At the DFT-HSE06 level, Al3TiRh4 (P4/mmm) shows a mean atomic volume of 13 Å³ per atom. At the r²SCAN+SOC level, Cs2PtF4Cl2 (I4/mmm) (+2% uniaxial deformation along [001]) shows a mean atomic volume of 23 Å³ per atom. At the DFT-HSE06 level, Ga2AlNSb2 (I-4m2) shows a mean atomic volume of 21 Å³ per atom. At the DFT (LDA) level, Mg2SO (Cmmm) shows a mean atomic volume of 17 Å³ per atom. According to DFT-r2SCAN, Mg2CdSc6In3 (C2/m) has a mean atomic volume of 22 Å³ per atom. At the DFT-r2SCAN level, RbPN2 (Fd-3m) shows a mean atomic volume of 13 Å³ per atom. At the DFT-r2SCAN level, Sc3FeO (Pm-3m) ((111) plane strained biaxially by -0.5%) shows a mean atomic volume of 16 Å³ per atom. At the r²SCAN+D3(BJ) level, SrAgO2 (C2/m) (+1.2% uniaxial deformation along [001]) shows a mean atomic volume of 15 Å³ per atom. At the HISS level, ordered In0.8Ga0.2P0.2As0.8 (Imm2) shows a mean atomic volume of 26 Å³ per atom. At the r²SCAN+D3(BJ)-ATM level, CaCdZn2S4 (Amm2) shows a mean atomic volume of 23 Å³ per atom. According to HSE06+D3(BJ), BaGa2H6 (R3m) has a mean atomic volume of 15 Å³ per atom. At the DFT (LDA) level, Zn4P2IBr (I-4) shows a mean atomic volume of 23 Å³ per atom.